DFT results

1. ε-molybdic oxide, freestanding sheet, 1L: r2SCAN+rVV10 valence band maximum below the vacuum level 8.86 eV [lab value: MoO3 (Pnma): ionisation energy = 9.5 eV]
2. RbLaO2 (rubidium lanthanum oxide) in R-3m, (11-20) facet, 7.5 Å thick film: PBE+D3 E_vac − E_CBM 1.09 eV
3. ordered PdTe0.5Se1.5 in P21: DFT-r2SCAN (remark: doubtful: it includes the strain energy of another functional's geometry) formation energy from the elements -0.31 eV atom⁻¹
4. HfZrGe2O8 in I-4, Ga substituting for Ge (site 2 of 2), 1 in 4: DFT-PBEsol (remark: doubtful: it includes the strain energy of another functional's geometry) energy of substitution 1.47 eV
5. intermetallic ScAu3(0001) surface in P63/mmc, 4.8 Å thick film: DFT-r2SCAN (remark: doubtful: it includes the strain energy of another functional's geometry) surface energy 1.06 J m-2
6. disodium sulfide(001) surface in Pnma, 16.6 Å thick film: RPBE E_vac − E_CBM 1.83 eV
7. alpha-AgF2 in Pbca, sheet, 2 layers: PBE+D3 cleavage energy E_cl 0.71 J m-2
8. molybdenum monophosphide(11-20) surface in P-6m2, 4.9 Å thick film: DFT-PBEsol (remark: doubtful: it includes the strain energy of another functional's geometry) surface energy 2.48 J m-2
9. InAl5N6 (indium aluminum nitride) in P3m1, Ge replacing Al (site 1 of 5), x_Ge = 6.67%: DFT-PBEsol unit-cell parameter a 3.171 Å, lattice parameter c 15.68 Å, average bond length at the dopant site (4 nearest neighbors) 1.901 Å, lattice volume change on a per-atom basis 1.222 %
10. GaGe2NaO6 clinopyroxene: DFT-PBEsol m_e* 0.32 m_e
11. ordered Ge0.25Si0.75O2 in Immm, Al replacing Ge, sublattice concentration 1/4: DFT-PBEsol unit-cell parameter a 5.457 Å, b-axis length 5.977 Å, lattice parameter c 6.043 Å, average bond length at the dopant site (6 nearest neighbors) 1.865 Å, lattice volume change on a per-atom basis -0.307 %
12. Al3As4GaIn4P4 in P1: DFT-PBEsol m_e* 0.08 m_e